Computed values

## reaction CH3OH* → CH3* + OH* on Ir(111) precovered with 1.9 acac per nm², 1.61 nm² cell, acac: acetylacetonate
r2SCAN+rVV10//rev-vdW-DF2 results
remark: the same calculation in rev-vdW-DF2 missed its lab check on clean surfaces' barriers; the barrier may be too high, as the path starts above the reactants' lowest state; only an estimate, as no saddle converged; the clean surface's cell may differ in width
coverage-induced shift of the transition-state energy from its clean-surface value, both relative to the gas phase: -0.22 eV

## 2H-WSe2, Cl-Ta pair (Cl_Se–Ta_W), 2H structure, lattice parameters fixed at measured values, net charge 0
r2SCAN meta-GGA results
remark: such values missed their lab check, which had only other elements
average change in tungsten 4f binding energy from its perfect-crystal value for 2 atoms 4.2 Å from the defect center (initial-state approximation): -0.11 eV
average change in selenium 3d binding energy from its perfect-crystal value for 2 atoms 4.2 Å from the defect center (initial-state approximation): 0.06 eV
initial-state Se 3d core-level binding energy shift relative to the pristine crystal for an atom 4.8 Å from the defect center: 0.11 eV

## monoclinic HfO2, substitutional Ag on the Hf site (Ag_Hf), charge +2, spin 1/2, about C1 symmetry, nucleus: Ag with 6 O at 1.95 to 2.10 Å, part of the defect, 2.84 Å from the atom with the most spin
HSE06 hybrid DFT results
Voronoi atomic spin population ρ: -0.002 electrons
p-orbital spin population in the atom's PAW sphere: -0.001 electrons
d-orbital spin population in the atom's PAW sphere: 0.002 electrons

## cubic diamond (C), Ge-Mg pair (Ge_C–Mg_C), spin magnetic moments of 1 and 0 μB in charge states -1 and -2, respectively
r2SCAN meta-GGA results
remark: it has rearranged away from the named sites; the pair isn't bound at some charges; one charge would lose its carrier to a band; such values missed their lab check
reorganisation energy λ for q = -1, starting at the q = -2 equilibrium geometry: 0.33 eV
HR factor, q = -1, starting at the q = -2 geometry: 5.3
effective phonon energy at charge -1, -1/-2 configuration coordinate: 62 meV
reorganisation energy λ for q = -2, starting at the q = -1 equilibrium geometry: 0.36 eV
HR factor, q = -2, starting at the q = -1 geometry: 5.4
effective phonon energy at charge -2, -1/-2 configuration coordinate: 65 meV

## diffusion of the pair of substitutional O and a vacancy on N sites along the Σ3 (112)[1-10] symmetric tilt grain boundary in rock-salt TiN
r2SCAN meta-GGA results
remark: not checked against measurements
ΔE_seg (reference: same defect in bulk TiN, negative = segregation favored): -1.15 eV

## amorphous In-Ga oxide (In:Ga = 1:1), O atom (bonded to 3 Ga; 3.94 Å from the defect) at an O vacancy (charge +2; the missing O was bonded to 1 In and 2 Ga; nearest metals Ga at 2.1 Å, In at 2.3 Å, Ga at 2.4 Å, Ga at 3.0 Å and In at 3.5 Å)
HSE06 on r2SCAN geometries results
remark: such values missed their lab check; a learned potential made the glass
¹⁷O quadrupolar coupling constant C_Q: 4.62 MHz

## zinc-blende GaP, vacancy on the Ga sublattice (V_Ga), spin magnetic moments of 3 and 2 μB in charge states 0 and -1, respectively
r2SCAN meta-GGA results
remark: the spin is unsure
configuration coordinate displacement ΔQ for the 0/-1 transition: 2.46 amu^½ Å
peak atomic displacement for the 0/-1 charge-state pair: 0.21 Å

## m-ZrO2 (-111) slab in vacuum (P21/c, 6 cation layers), 2×1 cell, bare, 2 La on Zr sites and 1 O vacancy per 89 Å² cell, dopants in the middle layers
LDA on r2SCAN+rVV10 geometries results
remark: not checked against measurements
reaction energy for La doping that consumes hexagonal La2O3 and yields monoclinic ZrO2: 0.849 eV per La
magnitude of the doping-induced change in the vacuum-level step: 0.29 eV

## TaN in P-6m2, vacancy-mediated migration of Zn, substitutional on the N site, paired with a N vacancy, chemical potentials limited by the elemental phases or spontaneous vacancy formation, competing compounds neglected
optB86b-vdW on r2SCAN geometries results
remark: the same calculation in r2SCAN missed its lab check; may not be converged with the cell's size; diffusion in real samples may be far faster
activation energy for diffusion including vacancy formation in the tantalum-rich limit: 4.91 eV
activation energy for diffusion including vacancy formation in the nitrogen-rich limit: 7.58 eV

## gaseous CoCl2(OMe2), name: dichloro(dimethyl ether)cobalt
G0W0@ωB97X-D3(BJ)//ωB97X-D3(BJ) results
remark: not checked against measurements
binding energy of occupied level 13, counted from the highest, with levels of like energy grouped: 12.1 eV
binding energy of occupied level 14, counted from the highest, with levels of like energy grouped: 12.2 eV
binding energy of occupied level 15, counted from the highest, with levels of like energy grouped: 13.0 eV
binding energy of occupied level 16, counted from the highest, with levels of like energy grouped: 13.1 eV
binding energy of occupied level 17, counted from the highest, with levels of like energy grouped: 13.5 eV
binding energy of occupied level 18, counted from the highest, with levels of like energy grouped: 14.4 eV

## N on O's site near the interface of amorphous HfO2 on amorphous InGaZn4O7, 2.8 Å into the amorphous HfO2 from interface 2, at a site bonded to 3 Hf + 1 Zn
r2SCAN meta-GGA results
remark: one site in one model; includes a wider rearrangement of the stack; not converged with the cell's size; the same calculation in HSE06 missed its lab check
(+5/+2) charge transition level above the a-InGaZn4O7 VBM: 0.94 eV
(+2/+1) charge transition level above the a-InGaZn4O7 VBM: 1.00 eV
(+1/-1) charge transition level above the a-InGaZn4O7 VBM: 1.15 eV

## wurtzite AlN, substitutional Li on the Al site (Li_Al), spin magnetic moments of 1 and 0 μB in charge states -1 and -2, respectively
DD-r2SCAN results
remark: such barriers missed their lab check, and real ones can be far lower
non-radiative hole-capture barrier by Marcus theory, starting from charge state -2: 0.56 eV

## a-InGaZnO4, reaction In-O + H2S → In-SH + H-O of one molecule with one In-O bond, at one 2.09 Å bond picked for a low transition state, with the attacked In bonded to 5 O, and the leaving O to 1 Zn and 2 In at angles of 93° and 132° to the bond, with the molecule beside it, before it reacts
r2SCAN+rVV10 results
remark: a learned potential made the glass; other bonds change too
distance of the departing oxygen atom from the attacked indium atom: 3.64 Å
In(attacked)–S(molecule) distance: 2.64 Å
separation between the incoming molecule's S and the transferred H: 1.34 Å
distance of the transferred hydrogen atom from the leaving oxygen atom: 2.02 Å

## bilayer of HfSSe (S-Hf-Se from the bottom) on HfS2 in AbC BaC stacking, site order bottom to top, uppercase = anion, coherently strained layers
r2SCAN+rVV10 results
remark: not checked against measurements
E_tot − E_tot(AbC AcB stacking): -1.01 meV per unit cell
interlayer gap Δz between the interfacial atomic planes: 3.091 Å
out-of-plane potential difference (top minus bottom, in vacuum): -57.5 mV
interlayer shear mode frequency in the rigid-layer approximation: 12.9 1/cm
interlayer breathing mode frequency in the rigid-layer approximation: 29.5 1/cm
electron transfer between the layers (positive when the upper layer gains electrons): 0.44 ×10¹² cm⁻²

## CpAl(CH3CH(CH2)CH3)(ads) → Al(CH3CH(CH2)CH3)(ads) + Cp(ads) on the Al/Ru-terminated (110) surface of RuAl
harmonic transition-state theory on r2SCAN+rVV10//rev-vdW-DF2 results
remark: the same calculation in rev-vdW-DF2 missed its lab check on barriers; the slab's lower magnetic state isn't used
log10 of the reverse rate coefficient in s⁻¹ per surface site at 300 °C, for unit coverages of the reacting species: 6.5

## β-Si3N4(0001) surface terminated with 6.0 F and 6.0 NH per nm², etch step (*N)SiF3 + Cl(g) → *N• + SiClF3(g) (Cl• breaking the last Si-N back bond, from the Si side; once the site has reacted with 2 HF), lateral cell area of 1.50 nm²
r2SCAN+rVV10 results
remark: without the halogen atom's spin-orbit coupling
change in zero-point energy from the separated reactants to the transition state: -0.02 eV
ZPE contribution to the adsorption energy of the unreacted adsorbed state: 0.02 eV
ZPE correction to the reaction energy (separated reactants → separated products): -0.03 eV